crystal	symmetry	case	theory	calculated band gap [eV]
YCuSe2	Pnma, orthorhombic	-	r2SCAN meta-GGA	1.6
BaSc15C10	Im-3m, cubic	-	r2SCAN meta-GGA	0.0
Cu16Zn8Ge7SiS32	P1, triclinic	spin-unpolarized	r2SCANh	1.5
Ca5Zn7Mo6O30	P1, triclinic	-	HSE06 hybrid DFT	3.7
Y4HfNb2O12	C2/m	-	r2SCAN meta-GGA	1.3
Y3AlThGe3O14	R-3m, rhombohedral	-	HSE06 hybrid DFT	5.3
Ba13CaAcBi7In6O42	R3, rhombohedral	-	r2SCANh	1.8
Sr4LaAsSe4	I4/mmm, tetragonal	-	HSE06 hybrid DFT	0.8
CaPdAs	I4_1md, tetragonal	-	HSE06 hybrid DFT	0.0
TlBa6TiRu4O18	P-3m1, trigonal	-	HSE06 hybrid DFT	0.0
Ca2MgGeO	Imma, orthorhombic	-	HSE06 hybrid DFT	0.0
ScSbO4	Pnc2, orthorhombic	-	an optimally tuned hybrid with spin-orbit coupling	5.1